Computed values

LiTiRhSn (space group F-43m, #216)
functional: r²SCAN
effective mass of electrons: 0.91 mₑ

Ga5N3O3 (space group Pmm2, #25)
functional: PBEsol
effective mass of electrons: 0.22 mₑ